Q: What does PET-MAD-S 1.6 (machine-learned potential) give for Sn$_4$SeS$_3$C$_4$N$_4$F$_4$ (Pm) (remark: doubtful: it includes the strain energy of another functional's geometry)?
A: The energy of mixing from SnSCNF and SnSeCNF in the Pnma structure is -0.009 meV/atom.